DFT results

We ran PET-OMAD-S (machine-learned potential) on the (10-10) surface of hexagonal MgCdZnS3 (magnesium cadmium zinc sulfide) in P63mc, hexagonal (film 3.4 angstroms in thickness) and found that its surface energy is 0.56 J/m2. We ran DFT-PBEsol on the (11-20) surface of rhombohedral Ti2NbMoC4 (titanium niobium molybdenum carbide) in R-3m, rhombohedral (film 4.6 angstroms in thickness) and found that its surface energy is 3.56 J/m2. When the (110) surface of ZnSiSb2 in I-42d (8.5 Å film) is calculated with DFT-PBEsol, the surface energy is 0.63 J/m2. We ran hybrid DFT (HSE06) on the (100) surface of orthorhombic ordered PbS0.6Se0.2Te0.2 in Imm2, orthorhombic (film 8.5 angstroms in thickness) (remark: doubtful: it includes the strain energy of another functional's geometry) and found that its surface energy is 0.23 J/m2. When the (10-10) surface of Hf6GeAs2 in P-62m (12.4 Å film) is calculated with HSE12s (remark: doubtful: it includes the strain energy of another functional's geometry), the surface energy is 1.73 J/m2. We ran hybrid DFT (HSE06) on the (0001) surface of hexagonal intermetallic Zn4Al3 in P63/m, hexagonal (film 9.2 angstroms in thickness) (remark: doubtful: it includes the strain energy of another functional's geometry) and found that its surface energy is 0.50 J/m2. When the (010) surface of monoclinic RbTlO (rubidium thallium oxide) in C2/m, monoclinic (film 11.0 angstroms in thickness) is calculated with SevenNet-l3i5 (machine-learned potential), the surface energy is 0.20 J/m2. When the (110) surface of cubic Cs2NaTiF6 (cesium sodium titanium fluoride) in Fm-3m, cubic (film 12.3 angstroms in thickness) is calculated with DFT (LDA) (remark: doubtful: it includes the strain energy of another functional's geometry), the surface energy is 0.54 J/m2. We ran MS1 on the (001) surface of Ca3FeN3 in Cmcm (5.0 Å film) (remark: doubtful: it includes the strain energy of another functional's geometry) and found that its surface energy is 0.82 J/m2. When the (001) surface of tetragonal intermetallic TaNb2 in I4/mmm, tetragonal (film 9.8 angstroms in thickness) is calculated with MACE-MPA-0 (machine-learned potential), the surface energy is 2.17 J/m2. When the (110) surface of orthorhombic intermetallic Ba2Pt3 in Cmce, orthorhombic (film 7.3 angstroms in thickness) is calculated with r2SCAN+D3(BJ), the surface energy is 1.18 J/m2. When the (110) surface of monoclinic Co2Ge3O8 in C2/m, monoclinic (film 14.7 angstroms in thickness) is calculated with rigid-ion Morse (force field), the surface energy is 1.58 J/m2. When the (100) surface of tetragonal YSrSe2F in P4/nmm, tetragonal (film 6.1 angstroms in thickness) is calculated with hybrid DFT (HSE06) (remark: doubtful: it includes the strain energy of another functional's geometry), the surface energy is 0.81 J/m2. When the (11-20) surface of hexagonal intermetallic Mg3Pd in P63/mmc, hexagonal (film 4.6 angstroms in thickness) is calculated with DFT-PBEsol, the surface energy is 0.84 J/m2. We ran vdW-DF2 on the (010) surface of NbCo6Al5 in Cmmm (12.2 Å film) (remark: doubtful: it includes the strain energy of another functional's geometry) and found that its surface energy is 1.43 J/m2. When the (001) surface of cubic MgTi4O8 (magnesium titanium oxide) in F-43m, cubic (film 12.6 angstroms in thickness) is calculated with DFT-PBEsol, the surface energy is 0.70 J/m2. When the (100) surface of tetragonal In2CuAsSe2 in I-4m2, tetragonal (film 6.3 angstroms in thickness) is calculated with AM05 (remark: doubtful: it includes the strain energy of another functional's geometry), the surface energy is 0.49 J/m2. When the (11-20) surface of rhombohedral intermetallic IrCu3 in R-3m, rhombohedral (film 5.2 angstroms in thickness) is calculated with MACE-MPA-0 (machine-learned potential), the surface energy is 1.82 J/m2. We ran hybrid DFT (HSE06) on the (10-10) surface of rhombohedral intermetallic BaPd2Au in R-3m, rhombohedral (film 8.0 angstroms in thickness) (remark: doubtful: it includes the strain energy of another functional's geometry) and found that its surface energy is 0.93 J/m2. When the (110) surface of tetragonal intermetallic Ba2Ag in I4/mmm, tetragonal (film 11.5 angstroms in thickness) is calculated with HSEsol+SOC (remark: doubtful: it includes the strain energy of another functional's geometry), the surface energy is 0.40 J/m2. When the (110) surface of WFe2Al in P4/mmm (16.1 Å film) is calculated with optB86b-vdW (remark: doubtful: it includes the strain energy of another functional's geometry), the surface energy is 2.68 J/m2. We ran hybrid DFT (HSE06) on the (100) surface of tetragonal intermetallic PtCu2Al in I-4m2, tetragonal (film 7.5 angstroms in thickness) (remark: doubtful: it includes the strain energy of another functional's geometry) and found that its surface energy is 1.62 J/m2. When the (100) surface of Y4Al2O in I4/mmm (6.8 Å film) is calculated with DFT (r2SCAN), the surface energy is 1.17 J/m2. We ran rMS-RPBEl on the (10-10) surface of hexagonal HfMo2N3 (hafnium molybdenum nitride) in P6322, hexagonal (film 8.7 angstroms in thickness) (remark: doubtful: it includes the strain energy of another functional's geometry) and found that its surface energy is 2.30 J/m2. We ran DFT-PBEsol on the (110) surface of cubic HfRuSb (hafnium ruthenium antimonide) in F-43m, cubic (film 13.2 angstroms in thickness) and found that its surface energy is 1.62 J/m2. When the (11-20) surface of rhombohedral LiVSe2 (lithium vanadium selenide) in R3m, rhombohedral (film 16.8 angstroms in thickness) is calculated with SCAN+rVV10 (remark: doubtful: it includes the strain energy of another functional's geometry), the surface energy is 0.88 J/m2. When the (11-20) surface of Ni3Si4 in R-3m (3.6 Å film) is calculated with hybrid DFT (HSE06) (remark: doubtful: it includes the strain energy of another functional's geometry), the surface energy is 1.59 J/m2. We ran DFT (LDA) on the (100) surface of tetragonal intermetallic CrIr2Rh in I-4m2, tetragonal (film 7.5 angstroms in thickness) (remark: doubtful: it includes the strain energy of another functional's geometry) and found that its surface energy is 3.63 J/m2. When the (10-11) surface of rhombohedral Pd3S2 (palladium sulfide) in R32, rhombohedral (film 8.7 angstroms in thickness) is calculated with hybrid DFT (HSE06) (remark: doubtful: it includes the strain energy of another functional's geometry), the surface energy is 0.48 J/m2. When the (110) surface of tetragonal intermetallic Nb2MoNi in P4/mmm, tetragonal (film 9.1 angstroms in thickness) is calculated with vdW-DF-C09 (remark: doubtful: it includes the strain energy of another functional's geometry), the surface energy is 2.76 J/m2. We ran HSEsol on the (010) surface of monoclinic La4AuBr5 (lanthanum gold bromide) in C2/m, monoclinic (film 4.1 angstroms in thickness) (remark: doubtful: it includes the strain energy of another functional's geometry) and found that its surface energy is 0.55 J/m2. We ran DFT-PBEsol on the (11-20) surface of Hf3ZrC2Sn2 in P3m1 (5.0 Å film) and found that its surface energy is 2.24 J/m2.